Simulation summary

Formula, System, Theory, Remark, O 1s XPS binding energy referred to the vacuum level of the surface before adsorption and calibrated to a single measured peak [eV], O 1s BE shift from the substrate signal [eV]
α-cristobalite SiO2(101) surface with 4.9 single silanol groups per nm², "O atom (in C3H7O2Si; bonded to C; accepting 2 H bonds from O) of the adsorbed product of the step O-SiMe2(NMe2)* + HCOOH → O-SiMe2(O2CH)* + HNMe2 (earlier: SiMe2(NMe2)2 binds at O-H and loses NMe2 as HNMe2), coverage 0.61 per nm²", PBEsol ΔSCF on r²SCAN+rVV10 geometries, "its lab check passed, but had no case like this; the product may have lower forms", 538.87, 0.93